According to CCSD(T)//ωB97X-D3(BJ), the gas-phase ion-pair formation e⁻ + GaH2(OMe) → GaH(OMe)⁺ + H⁻ + e⁻ (remark: not checked against measurements) has a thermodynamic threshold energy at 0 K of 9.74 eV. At the PBE0-D3(BJ)//ωB97X-D3(BJ) level, the loss of H⁻ from IrHF<sub>2</sub> on gas-phase electron attachment to leave neutral IrF<sub>2</sub> (remark: not checked against measurements) shows a thermodynamic threshold energy at 0 K of 2.14 eV. According to CCSD(T)//ωB97X-D3(BJ), the loss of Cl⁻ from SnCl<sub>3</sub>Br on gas-phase electron attachment to leave neutral SnCl<sub>2</sub>Br (remark: not checked against measurements) has a thermodynamic threshold energy at 0 K of 0.04 eV. According to PBE0-D3(BJ)//ωB97X-D3(BJ), OH⁻ formation from gaseous TaCl<sub>4</sub>(OH) by electron-induced ion-pair dissociation, leaving TaCl<sub>4</sub>⁺ (remark: not checked against measurements) has a thermodynamic threshold energy at 0 K of 9.82 eV. At the ωB97M-V//ωB97X-D3(BJ) level, the gas-phase ion-pair formation e⁻ + ZnEt(tBu) → ZnEt⁻ + tBu⁺ + e⁻ (remark: not checked against measurements) shows a thermodynamic threshold energy at 0 K of 8.32 eV. According to ωB97M-V//ωB97X-D3(BJ), the gas-phase ion-pair formation e⁻ + SiF2(OSiMe3) → SiF(OSiMe3)⁺ + F⁻ + e⁻ (remark: not checked against measurements) has a thermodynamic threshold energy at 0 K of 10.14 eV. According to r2SCAN-D4//ωB97X-D3(BJ), the gas-phase dissociative ionization e⁻ + BBr3(thf) → BBr3⁺ + THF + 2 e⁻ (thf: tetrahydrofuran) (remark: not checked against measurements) has a thermodynamic threshold energy at 0 K of 10.89 eV. According to r2SCAN-D4//ωB97X-D3(BJ), the gas-phase dissociative ionization e⁻ + Rh(hfac)(CO) → Rh(CO)⁺ + hfac + 2 e⁻ (hfac: hexafluoroacetylacetonato) (remark: not checked against measurements) has a thermodynamic threshold energy at 0 K of 11.86 eV. At the ωB97M-V//ωB97X-D3(BJ) level, the gas-phase dissociative ionization e⁻ + V(iPr)Cl3 → V(iPr)Cl2⁺ + Cl + 2 e⁻ (remark: not checked against measurements) shows a thermodynamic threshold energy at 0 K of 11.40 eV. At the ωB97M-V//ωB97X-D3(BJ) level, the production of CF<sub>3</sub>⁻ plus SiH<sub>3</sub> by dissociative attachment of a free electron to vapor-phase SiH<sub>3</sub>(CF<sub>3</sub>) (remark: not checked against measurements) shows a thermodynamic threshold energy at 0 K of 1.89 eV. According to B2GP-PLYP-D3(BJ)//ωB97X-D3(BJ), the gas-phase dissociative ionization e⁻ + Bi(vinyl) → Bi + C2H3⁺ + 2 e⁻ (remark: not checked against measurements) has a thermodynamic threshold energy at 0 K of 10.74 eV. According to r2SCAN-D4//ωB97X-D3(BJ), the gas-phase dissociative electron attachment e⁻ + RhCp(C2Me2)(CO) → RhCp(CO)⁻ + MeC≡CMe (C2Me2: 2-butyne) (remark: not checked against measurements) has a thermodynamic threshold energy at 0 K of 0.42 eV. According to PBE0-D3(BJ)//ωB97X-D3(BJ), the gas-phase electron-impact dissociative ionization e + SiFCl<sub>3</sub> → SiFCl<sub>2</sub>⁺ + Cl + 2e (remark: not checked against measurements) has a thermodynamic threshold energy at 0 K of 12.94 eV. At the ωB97M-V//ωB97X-D3(BJ) level, the gas-phase dissociative ionization e⁻ + ZnCp2 → ZnCp + Cp⁺ + 2 e⁻ (remark: not checked against measurements) shows a thermodynamic threshold energy at 0 K of 10.82 eV. According to r2SCAN-D4//ωB97X-D3(BJ), the reaction SiO(OH)<sub>2</sub>(g) + e⁻ → SiO(OH)⁺(g) + OH(g) + 2e⁻ (remark: not checked against measurements) has a thermodynamic threshold energy at 0 K of 14.46 eV. At the PBE0-D3(BJ)//ωB97X-D3(BJ) level, the gas-phase dissociative ionization e⁻ + InMe2(SMe) → InMe(SMe) + CH3⁺ + 2 e⁻ (remark: not checked against measurements) shows a thermodynamic threshold energy at 0 K of 12.55 eV.